First-principles data

When the (11-20) surface of indium titanium arsenide InTiAs2 (P3m1) (8.4 Å thick layer) is calculated with GGA-PBE, the density of states within about 0.2 eV of the Fermi level is 0.635 states/eV per atom, the spin polarisation near the Fermi level is 10.96 % and the largest spin moment on one atom is 0.178 μB.